Simulation summary

We ran r2SCAN on a Ga atom (bonded to 4 O at 1.82 to 1.95 Å) in low-density non-crystalline InGaZnO₄ (mass density 5.24 g/cm³) (defect-free, quenched sample 3) (remark: such values missed their lab check; a learned potential made the glass; the sign means little, as η is near 1) and found that its gallium-71 quadrupolar coupling C_Q is -18.3 MHz and its quadrupolar asymmetry parameter ηQ is 0.99.